Computed values

Q: What does vdW-DF-cx give for tetragonal AuZn2 [I4/mmm] (remark: without LO-TO splitting)?
A: The ω_max(Γ) is 228 cm⁻¹.

Task: estimate the PBE result for rhombohedral LaO6ScY2 [R3] (uniaxial strain ε = +2% along [11-20]).
Answer: volume per atom 14.6 Å3/atom

Q: What does PBEsol give for SnSiO4 [P21] (+1% biaxial strain in the (001) plane)?
A: The cell parameter a is 5.309 Å, the unit-cell parameter b is 8.940 Å, the length of lattice vector c is 5.289 Å, the crystallographic density Dx is 3.200 g/cm^3, the mean NN distance is 1.677 Å and the minimum first-shell distance around Si is 1.614 Å.

Q: What does MACE-MPA-0 (machine-learned potential) give for SnSi2Ge3 [Imm2] (+2.4% biaxial strain in the (001) plane, other dimensions held) (remark: without LO-TO splitting)?
A: The ω_max(Γ) is 272 cm⁻¹.

Q: What does PET-MAD-S 1.6+D3(BJ) (machine-learned potential) give for InGaPAs [Pm]?
A: The volume per atom is 23.8 Å3/atom.

Task: estimate the r2SCAN result for trigonal CdO2Zn [P3m1].
Answer: heat of formation -1.37 eV/atom

Q: What does RPBE give for tetragonal CuSn2 [I4/mmm]?
A: The D(E) averaged from about 0.2 eV below to about 0.2 eV above EF is 0.417 states/eV per atom and the mean Fermi velocity ⟨vF⟩ is 9.172 10⁵ m/s.

Q: What does revTPSS give for hexagonal CsSb (cesium monoantimonide) [P63/mmc] (remark: doubtful: it includes the strain energy of another functional's geometry)?
A: The relative energy vs. the P212121 polymorph is 1095 meV per atom.

Task: estimate the TPSS result for cubic CoRu [Pm-3m] (with the lattice vectors of CoFe).
Answer: net spin moment 0.74 Bohr magnetons per atom

Task: estimate the r2SCAN result for rhombohedral Li2O6PTa [R3] (remark: doubtful: it includes the strain energy of another functional's geometry).
Answer: heat of formation -2.54 eV/atom

Q: What does PBE give for L12 Pt3Sn [Pm-3m]?
A: The D(E) averaged from about 0.2 eV below to about 0.2 eV above EF is 0.293 states/eV per atom, the mean Fermi velocity ⟨vF⟩ is 3.163 10⁵ m/s, the shear modulus (VRH average) is 58.94 GPa, the VRH Young's modulus is 160.6 GPa, the elastic stiffness c11 is 260.5 GPa and the elastic stiffness c12 is 161.8 GPa.

Q: What does EAM (force field) give for trigonal Al3CoCu [P3m1] (+1% biaxial strain parallel to (11-20))?
A: The strain-induced change in total energy is 0.548 meV per atom and the half-trace of the in-plane stress tensor (compression negative) is 0.514 GPa.

Task: estimate the PBEsol result for InGaAl2Sb4 [P1] (P1 order with 54% unlike pairs).
Answer: crystallographic density Dx 4.954 g/cm^3, mean NN distance 2.676 Å, cell parameter a 7.643 Å, unit-cell parameter b 8.822 Å and length of lattice vector c 8.823 Å

Task: estimate the rSCAN result for Cd7S6Se [R3m] (-1.5% biaxial strain in the (0001) plane).
Answer: electron effective mass m* 0.14 m0

Q: What does HSE06@PBE give for hexagonal AlGaIn2O6 [P-6m2]?
A: The calculated lowest direct bandgap is 3.767 eV.

Q: What does PBEsol give for a sheet of Mo2SSe3?
A: The cell parameter a is 3.235 Å, the unit-cell parameter b is 5.599 Å, the mean NN distance is 2.452 Å, the out-of-plane distance between the outermost atoms is 3.376 Å, the minimum first-shell distance around S is 2.388 Å and the first-shell S bond distance (max.) is 2.395 Å.